[r2SCAN+U+rVV10] KCrSn2Cl8 in P-1, no. 2: mean net atomic charge of K from Bader analysis = 0.88 e, mean net atomic charge of Cr from Bader analysis = 1.65 e, mean net atomic charge of Sn from Bader analysis = 1.35 e, mean net atomic charge of Cl from Bader analysis = -0.65 e
[DFT-r2SCAN] SrCa2Zn4 in Immm, no. 71: mean net atomic charge of Sr from Bader analysis = 1.34 e, mean net atomic charge of Ca from Bader analysis = 1.31 e, mean net atomic charge of Zn from Bader analysis = -0.99 e
[r2SCAN+U] BiCoPa2O8 in I-4, no. 82: mean net atomic charge of Bi from Bader analysis = 2.07 e, mean net atomic charge of Co from Bader analysis = 1.71 e, mean net atomic charge of Pa from Bader analysis = 3.01 e, mean net atomic charge of O from Bader analysis = -1.23 e
[DFT-r2SCAN] Hf3Pd2AuAl3 in P-62m, no. 189: mean net atomic charge of Hf from Bader analysis = 1.65 e, mean net atomic charge of Pd from Bader analysis = -2.82 e, mean net atomic charge of Au from Bader analysis = -3.39 e, mean net atomic charge of Al from Bader analysis = 1.36 e
[DFT-r2SCAN] Y3Cu4Al7 in C2/m, no. 12: mean net atomic charge of Y from Bader analysis = 1.58 e, mean net atomic charge of Cu from Bader analysis = -1.38 e, mean net atomic charge of Al from Bader analysis = 0.11 e
[DFT-r2SCAN] YNb3S6 in P63/mcm, no. 193: mean net atomic charge of Y from Bader analysis = 2.02 e, mean net atomic charge of Nb from Bader analysis = 1.52 e, mean net atomic charge of S from Bader analysis = -1.10 e
[DFT-r2SCAN] FeAt3O9 in P63, no. 173: mean net atomic charge of Fe from Bader analysis = 1.90 e, mean net atomic charge of At from Bader analysis = 2.78 e, mean net atomic charge of O from Bader analysis = -1.14 e
[DFT-r2SCAN] Au7Al in Fm-3m, no. 225: mean net atomic charge of Au from Bader analysis = -0.21 e, mean net atomic charge of Al from Bader analysis = 1.50 e
[DFT-r2SCAN] HfMnAl2 in Cmcm, no. 63: mean net atomic charge of Hf from Bader analysis = 1.31 e, mean net atomic charge of Mn from Bader analysis = -1.71 e, mean net atomic charge of Al from Bader analysis = 0.20 e
[r2SCAN+rVV10] Tl5I5Br in C2/m, no. 12: mean net atomic charge of Tl from Bader analysis = 0.62 e, mean net atomic charge of I from Bader analysis = -0.49 e, mean net atomic charge of Br from Bader analysis = -0.64 e
[DFT-r2SCAN] SrMgAu2Ge2 in P-3m1, no. 164: mean net atomic charge of Sr from Bader analysis = 1.41 e, mean net atomic charge of Mg from Bader analysis = 1.65 e, mean net atomic charge of Au from Bader analysis = -1.22 e, mean net atomic charge of Ge from Bader analysis = -0.31 e
[DFT-r2SCAN] Sr2AgF6 in Cmce: mean net atomic charge of Ag from Bader analysis = 1.25 e, mean net atomic charge of Sr from Bader analysis = 1.73 e, mean net atomic charge of F from Bader analysis = -0.79 e